Crystal	System	Method	Remark	Reaction free energy at 25 °C [kJ/mol]
reaction in water with HCl and Ti(OH)₃(OTiF(OH)₂) as reactants and TiFCl(OH)₂ and Ti(OH)₄ as products	1 M undissociated species in pure water, implicit solvent only	LC-ωPBE-D3(BJ)/SMD//B3LYP-D4	checked against only a few measurements	-13.8